DFT results

According to HSE06+D3, OsHBr6 (space group C2/m) has a mean distance from Br to its nearest neighbour of 2.182 Å.
At the rVV10 level, AtBr2Cl (space group Cmc21) shows a mean distance from Br to its nearest neighbour of 2.792 Å.
According to r2SCAN, KAgReBr3Cl3 (space group P1) has a mean distance from Br to its nearest neighbour of 2.528 Å.
At the PBEsol level, RbLiH2BrCl3 (space group P1) shows a mean distance from Br to its nearest neighbour of 1.803 Å.
At the r2SCAN level, Rb2TeBr3ClI2 (space group Cm) shows a mean distance from Br to its nearest neighbour of 2.720 Å and a mean distance from Cl to its nearest neighbour of 2.563 Å.
According to HSE06, Rb2CuAuI2Br4 (space group Fmmm) has a mean distance from Br to its nearest neighbour of 2.371 Å.
At the HSE06+D3 level, Al2SnIBr5 (space group P1) shows a mean distance from Br to its nearest neighbour of 2.359 Å.
According to r2SCAN, Ba2H2Br3Cl (space group Pm) has a mean distance from Br to its nearest neighbour of 3.138 Å and a mean distance from Cl to its nearest neighbour of 2.844 Å.
At the HSE06+D3 level, OsHBr2Cl4 (space group C2/m) shows a mean distance from Br to its nearest neighbour of 1.696 Å and a mean distance from Cl to its nearest neighbour of 2.270 Å.
According to HSE06, Rb2CuAuI4Br2 (space group Fmmm) has a mean distance from Br to its nearest neighbour of 2.459 Å.
At the HSE06 level, Rb2InBiBrCl5 (space group P1) shows a mean distance from Br to its nearest neighbour of 2.899 Å.